Calculated properties

La₂O₂(SeO₄) in C2/c by r²SCAN -> theoretical minimum direct energy gap 4.27 eV